Simulation summary

With HSE06, we obtain for tetragonal TiMnTe8 (P422, tetragonal) (remark: doubtful: it includes the strain energy of another functional's geometry) a TiTe4–MnTe4 mixing energy (P4/mcc endmembers as reference) of 14.15 meV/atom.